First-principles data

We ran HSE06 on substitutional Cr on the Zn site in zincblende zinc selenide (space group F$\bar{4}$3m, no. 216) (net spin 3 μB at charge +1 and 4 μB at charge 0) (remark: such values missed their lab check) and found that its emission FWHM at 0 K for electron capture in charge state +1 is 0.19 eV.

We ran optB88-vdW//rev-vdW-DF2 on the reaction CH3C(O)CHCCCH* + O* → CH2C(O)CHCCCH* + OH* on the Rh(100) surface (remark: the same calculation in rev-vdW-DF2 missed its lab check) and found that its activation energy relative to the separately adsorbed reactants is 0.94 eV.

When diffusion of the pair of substitutional Ge and a vacancy on Al sites along the Σ5 (310)[001] symmetric tilt grain boundary in CsCl-type IrAl is calculated with RPBE (remark: not checked against measurements), the segregation energy referenced to the identical defect in bulk IrAl (negative values favor segregation) is -0.52 eV.

We ran RPBE on rescaled rev-vdW-DF2 geometries on oxygen ingress at the (0001) face of ruthenium (the most weakly bound atom of an adsorbed layer of 10.5 O atoms/nm² (6 per cell), with the others left on the surface, from its most stable site up to 2.15 Å deep to that 2.15 to 4.3 Å deep) (remark: not checked against measurements) and found that its overall activation barrier E$_{a}$ (not ZPE-corrected) is 2.00 eV.

When the Pt(111)/Pca2_1-Hf$_{0.5}$Zr$_{0.5}$O$_{2}$(111)/Pt(111) junction in short circuit (6 cation planes thick, ordered alloy, fcc Pt strained to fit the film, abrupt single-domain model, polarization counted from cubic fluorite, with 1/2 O added and 1/2 H added for each outermost cation at its top interface, polarized toward the top interface) is calculated with r²SCAN+rVV10 (remark: not checked against measurements; an electrode reconstructed), the out-of-plane E-field in the film (negative if depolarizing) is 1.8 MV/cm.

When the aqueous conversion of [Zn(NH2OH)3(H2O)3]²⁺ (octahedral, singlet, ligand bound by 1 O on N and 2 amine N, protonated at O on N ×2 and amine N) to [Zn(NH2OH)3(H2O)2]²⁺ (trigonal bipyramidal, singlet, ligand bound by 3 amine N, protonated at O on N ×3) (balanced by liquid water; ligand, in any protonation state: hydroxylamine) is calculated with ωB97M-V/SMD//B3LYP-D4 with no outer waters (remark: not checked against measurements), the standard-state Gibbs free energy change (25 °C) is 7.0 kJ/mol.

We ran r²SCAN on HSE06 geometries on a pair made of substitutional F on the O site and substitutional In on the Sn site in tetragonal rutile tin dioxide (charge +1, spin 1/2, about Cs symmetry, nucleus: Sn with 6 O at 2.01 to 2.18 Å, 2.18 Å from the atom with the most spin) and found that its spin-up minus spin-down electron count in the atom's Voronoi cell is -0.007 electrons.

We ran PBEsol ΔSCF on r²SCAN+rVV10 geometries on a Cl atom (bonded to Si, and to Zr of the surface; one of 2 alike) of intact adsorbed SiCl4 on ZrO$_{2}$($\bar{1}$11) (monoclinic, hydroxylated, bridging OH at 4.5 nm⁻²) (coverage 0.75 per nm²) (remark: not checked against measurements; partly dissociated, with a bond stretched by over 18%; a bond of the surface opens) and found that its Cl 2p3/2 binding energy shift relative to Cl bonded to Si in gas-phase SiCl$_{4}$ is -3.39 eV.

When Al(CH$_{3}$)$_{2}$Cl(a) → Al(CH$_{3}$)$_{2}$(a) + Cl(a) on the Al-terminated (100) face of NiAl is calculated with r²SCAN+rVV10//rev-vdW-DF2 (remark: this method puts whole depositions too far uphill), the ΔE of reaction with adsorbates at infinite separation is -0.22 eV.

When an ordered monolayer of the sulfonic acid C6H6O3S (R-SO3H → RSO3* + ½ H2, R = phenyl) on clean Ir(111) (5.24 molecules per nm², 2 per cell) is calculated with optB88-vdW on rev-vdW-DF2 geometries (remark: not checked against measurements; a thicker slab probably binds a little more strongly), the reaction energy per molecule relative to the uncoated surface and gas-phase molecules (negative = favorable) is -1.41 eV.

We ran optB86b-vdW on r²SCAN geometries on substitutional Ta on the Mo site in dimolybdenum carbide (space group Pbcn, no. 60) (rich limits set by the pure elements or spontaneous vacancies, ignoring other compounds) (remark: not checked against measurements) and found that its Ta impurity formation energy in the Mo-rich limit, referenced to bulk Ta is -0.78 eV and its Ta impurity formation energy in the C-rich limit, referenced to bulk Ta is -1.06 eV.

When a pair made of substitutional Al and substitutional Ga in diamond-cubic germanium (net spin 1 μB at charge -1 and 0 μB at charge -2) is calculated with DD-r²SCAN (remark: the pair isn't bound at some charges; from an extrapolated curve; such values missed their lab check), the relaxation energy in charge state -1, from the equilibrium geometry of charge state -2 is 0.03 eV and the electron–phonon coupling strength (Huang–Rhys factor) in charge state -1, from the geometry of charge state -2 is 2.7.